First-principles data

* BeSiSb$_{2}$ (Pmma): TASK theoretical band gap 0.5 eV
* HgZnSe$_{2}$ (I$\bar{4}$2d): HSE06+D3 theoretical band gap 1.1 eV